Computed values

Formula; System; Theory; Remark; Reaction energy from total electronic energies [eV]; Reaction free energy ΔG(T = 200 °C, p_i = 1 bar for each gas) [eV]; Reaction free energy ΔG(T = 300 °C, p_i = 1 bar for each gas) [eV]; Reaction free energy ΔG(T = 400 °C, p_i = 1 bar for each gas) [eV]
reaction ZrCl4(g) + 2 SiCl4(g) + 6 H2(g) → ZrSi2(s) + 12 HCl(g); -; optB88-vdW//rev-vdW-DF2; this method missed its lab check, putting depositions too far uphill; 10.17; 7.96; 7.49; 7.02
reaction Ir(CH2CHCH2)(CO)3(g) + 17/2 O3(g) → Ir(s) + 3 CO2(g) + 3 CO(g) + 17/2 O2(g) + 5/2 H2O(g); -; optB88-vdW//rev-vdW-DF2; this method missed its lab check, putting depositions too far uphill; -27.74; -32.77; -33.82; -34.85
reaction 13/5 Ti5Si3(s) + SiH2Cl2(g) → 11/5 Ti5Si4(s) + TiCl2(s) + TiH2(s); -; optB88-vdW//rev-vdW-DF2; not checked against measurements; -3.49; -2.29; -2.06; -1.82
net deposition reaction HfF4 (g) + 8 SiH2I2 (g) -> HfSi2 (s) + 4 SiI4 (g) + 2 SiF2 (g) + 8 H2 (g); -; RPBE//rev-vdW-DF2; this method missed its lab check, putting depositions too far uphill; 3.61; 1.27; 0.85; 0.41
reaction RuCp2(g) + 8/3 HCHO(g) → Ru(s) + 5 C2H2(g) + 8/3 CO(g) + 8/3 H2(g); -; rev-vdW-DF2; this method missed its lab check, putting depositions too far uphill; 11.68; 5.81; 4.77; 3.72
reaction Ru(CO)5(g) + Al(CH3)3(g) → RuAl(s) + 3/2 C2H6(g) + 5 CO(g); -; rev-vdW-DF2; this method missed its lab check, putting depositions too far uphill; 1.22; -1.52; -2.06; -2.59
reaction Al(C2H5)3(g) + NiCp(NO)(g) → NiAl(s) + 5 C2H4(g) + CO(g) + 1/2 N2(g); -; RPBE//rev-vdW-DF2; this method missed its lab check, putting depositions too far uphill; -0.18; -3.64; -4.30; -4.94
the reaction Cu(acac)2(g) + 4 AlCl3(g) → Cu(s) + 4 AlCl(g) + 3 C2H2(g) + 4 CO(g) + 8 HCl(g); acac: acetylacetonate; rev-vdW-DF2; this method missed its lab check, putting depositions too far uphill; 26.22; 14.82; 12.76; 10.69
reaction Ti(C6H6)2(g) + 2/3 Si3H8(g) → TiSi2(s) + C6H6(g) + 3 C2H2(g) + 8/3 H2(g); -; optB88-vdW//rev-vdW-DF2; this method missed its lab check, putting depositions too far uphill; 5.23; 1.61; 0.93; 0.24
reaction Sc(MeCp)3(g) + SiH3CH3(g) → ScSi(s) + 3 cyclo[C(CH2)CHCHCHCH](g) + 5/2 H2(g) + CH4(g); -; RPBE//rev-vdW-DF2; this method missed its lab check, putting depositions too far uphill; 4.14; 0.78; 0.18; -0.42
reaction HfCpCl3(g) + SiH4(g) → HfSi(s) + CpH(g) + 3 HCl(g); -; RPBE//rev-vdW-DF2; this method missed its lab check, putting depositions too far uphill; 3.67; 2.48; 2.23; 1.98
net deposition reaction Mo(CO)6 (g) + 6 SiH2I2 (g) -> MoSi2 (s) + 4 SiHI3 (g) + 6 CO (g) + 4 H2 (g); -; RPBE//rev-vdW-DF2; this method missed its lab check, putting depositions too far uphill; 3.28; -1.23; -2.08; -2.93